Calculated properties

The (010) surface of AgCuGeSe3 (Cc) (ending in 2 Se over CuGe) was studied in r2SCAN, where its surface energy equals 0.34 J/m².
The (111) surface plane of Sn₂Ir (Fm3̄m) (terminated by Sn over Ir) was studied in r2SCAN, where its surface energy equals 0.82 J/m².